Br substituting for Te in MoSTe (P-6m2) (1 in 8) was studied in rVV10, where its calculated gap between filled and empty levels equals 0.000 eV.
Within PBEsol+U, β-PbO2 (#136) is found to have a calculated gap between filled and empty levels of 0.000 eV.
Within r2SCAN meta-GGA, Cl_O in antiperovskite Ca3SnO (#221) (1 in every 7 substituted) is found to have a calculated gap between filled and empty levels of 0.000 eV.
Within SCAN+rVV10, neutral Li_i in orthorhombic InGa7Sb8 (#25) (cell size N_atoms = 32) is found to have a calculated gap between filled and empty levels of 0.000 eV.